Simulation summary

CO adsorbed on α-cristobalite SiO2(101) with a mixed termination of 2.4 trimethylsiloxy and 2.4 OH nm⁻², non-dissociative adsorption, θ = 0.61 nm⁻² by RPA@PBEsol//r²SCAN+rVV10 (remark: not checked against measurements; one of several forms of this termination) => electronic adsorption energy ΔE_ads, exothermic negative -0.16 eV